Calculated properties

rhenium iron rhodium germanide (ReFeRhGe) in F-43m, cubic
functional: WC
net moment: 0.67 μB/atom